| compound | space group | case | method | remark | result | measured |
|---|---|---|---|---|---|---|
| Ba₁₆Sr₇PtU₈O₄₈ | P1̄, no. 2 | - | HSE06 | - | magnetic moment 0.00 μB per atom | - |
| CuAl₂PN₄ | I4̄, no. 82 | - | r²SCAN+rVV10 | - | calculated least direct gap 2.97 eV | - |
| La₃AsTe₃ | I4₁32, no. 214 | - | r²SCAN+rVV10 | - | density 5.63 g/cm³; energy above competing phases 89 meV/atom; cohesive energy 5.10 eV/atom | - |
| Hf₇TeO₁₆ | C2, no. 5 | - | r²SCAN | - | magnetic moment 0.00 μB per atom | - |
| Ga₂SiTe | I4̄2d, no. 122 | - | r²SCAN+rVV10 | - | density 4.81 g/cm³; energy above competing phases 28 meV/atom; cohesive energy 3.53 eV/atom | - |
| Pd₃SiTe₅ | P31m, no. 157 | - | r²SCAN | - | magnetic moment 0.00 μB per atom | - |
| B-Ta₂O₅ | C2/c, no. 15 | neutral O monovacancy (V_O) | r²SCAN | - | change of the net moment by a vacancy 0.00 μB | - |
| CuTe | P-3m1 | - | r²SCAN+rVV10 | - | density 6.68 g/cm³; energy above competing phases 99 meV/atom; cohesive energy 3.29 eV/atom; states at Fermi level 0.63 per eV per atom | CuTe (Pmmn): cohesive energy 578 kJ/mol (heats of formation); CuTe (vulcanite, Pmmn): density 7.1 g/cm³ (calculated from X-ray cell) |
| CuAl3PN5 | P21 | - | r²SCAN | - | volume 10.1 Å³ per atom | - |
| GdIn₁₇SiSe₈S₉ | R3m, no. 160 | - | r²SCAN+rVV10 | - | formation energy -0.55 eV per atom | - |
| (011̄5)-oriented Ir₂Si surface | R3̄m, no. 166 | - | r²SCAN | perhaps lowered by a distortion | surface energy 1.43 J/m² | - |
| Cu₂CdO₄ | P2/c, no. 13 | - | r²SCAN | - | density 5.84 g/cm³; energy above competing phases 104 meV/atom; cohesive energy 3.66 eV/atom | - |